DFT results

* As1 Ni5 Si1 (P4/mmm), +0.5% uniaxial strain parallel to [001]: DFT-PBEsol D(E) averaged from about 0.2 eV below to about 0.2 eV above EF 0.546 states/eV per atom, total energy per atom referenced to zero strain 0.054 meV atom⁻¹, uniaxial stress (+ tensile, − compressive) 0.411 GPa